Simulation summary

GGA-PBE gives LaPd (Pm-3m) a V/N of 25.0 A^3/atom.